DFT results

* initially bare monoclinic HfO2(-111), after adsorbing 6.9 HCl per nm², 1.31 nm² cell: r2SCAN+rVV10 (remark: a rebuilt layer, which a real surface needn't reach; from a provisional projection) mean ICOHP in the starting surface of the oxygen–hafnium back bonds that remain intact, surface O subsequently bonded to 1 added H -4.46 eV, back-bond strength as mean ICOHP after modification, intact O–Hf bonds of surface O bonded to 1 added H -3.38 eV